First-principles data

Q: What does r²SCAN give for MgZrNb2O8 (P2)?
A: The calculated widest gap near the Fermi level is 3.809 eV and the calculated gap between filled and empty levels is 3.809 eV.

Task: estimate the r²SCAN result for the (11-20) surface of Ca2Ni3CuSi2 (#156) (7.9 Å film).
Answer: work function 3.92 eV

Q: What does optB86b-vdW give for Sc2CSe (#160)?
A: The calculated smallest direct gap is 0.771 eV.

Task: estimate the LDA result for the (110) surface of Ta3Mo2Fe (#123) (8.9 Å film) (remark: doubtful: it includes the strain energy of another functional's geometry).
Answer: surface energy 3.16 J/m2

Q: What does r²SCAN give for a neutral C interstitial in Mo5RuAl2 (P-4m2) (32-atom cell) (remark: doubtful: a label or description may not fit the structure that was computed)?
A: The largest shift of a host atom is 0.415 Å.

Measurements on PtSi (Pnma) find a band gap of 0 eV (B31, a metal, no gap).
Q: What does WC give for orthorhombic PtSi (Pnma)?
A: The calculated band gap is 0.00 eV.

Q: What does r2SCAN+D4 give for neutral Li in an interstitial position (Li_{i}) in BeHgZn2Te4 (#82) (32-atom cell)?
A: The calculated widest gap near the Fermi level is 1.281 eV and the calculated gap between filled and empty levels is 0.000 eV.

Task: estimate the LDA result for W4MoS7Se3 (#8) (remark: doubtful).
Answer: mean electron mass 0.58 m_e

Task: estimate the r²SCAN result for the (010) surface of ordered Sn1.5Ge2.5C (#44) (7.7 Å film).
Answer: surface energy 0.78 J/m2

Q: What does LDA give for the (110) surface of ordered Si0.5Ge0.5 (#69) (12.7 Å film, hydrogen-capped)?
A: The ionization energy is 4.52 eV.

Task: estimate the PBEsol result for a neutral Ag-on-Ni antisite (next to 1 Ag, 7 Co, 3 Cu and 1 Ni) in Co7Ni2AgCu2 (Cm) (36-atom cell, from the pure elements).
Answer: defect formation energy 0.91 eV

Task: estimate the PBEsol result for the (001) surface of orthorhombic yttrium indium oxide (5.5 Å film).
Answer: ionization energy 5.99 eV

Task: estimate the LDA result for the (110) surface of CaZn2Al2 (P4/nmm) (6.2 Å film).
Answer: work function 3.93 eV

Q: What does r²SCAN give for a neutral Al-on-Ru antisite in MnRuNiAl (F-43m) (32-atom cell, from the pure elements)?
A: The defect formation energy is 0.41 eV.

Q: What does HSE06 give for the (11-20) surface of Rb2K2CdP2 (#166) (11.6 Å film)?
A: The calculated band gap is 1.00 eV.

Q: What does HSE06 give for F substituting for S (site 2 of 6) in Hg2Zn5S6Te (R3m) (1 in 18) (remark: doubtful: it includes the strain energy of another functional's geometry)?
A: The substitution energy is -0.85 eV.